Calculated properties

monoclinic Cd3Y4Fe2 in P2/m, spins ferromagnetic
functional: DFT-PBEsol
density of states N(E) averaged over approximately EF ± 0.4 eV: 0.897 states/eV per atom
spin polarization near the Fermi level: -20.46 %
largest local spin magnetic moment μ_spin: 1.492 μ_B

orthorhombic Ta2Co3NiSi4 in C222, on the lattice of Hf2Co3NiSi4
functional: HISS
density of states N(E) averaged over approximately EF ± 0.2 eV: 0.317 states/eV per atom

trigonal CsHgCoH6 in P312, at 3 GPa
functional: vdW-DF3-opt1
calculated energy band gap: 1.72 eV

cubic MgCo6GaC2 in Fm-3m, no spin
functional: DFT-PBEsol
density of states N(E) averaged over approximately EF ± 0.2 eV: 0.831 states/eV per atom
energy relative to the ferromagnetically initialized state: 1.55 meV per Co atom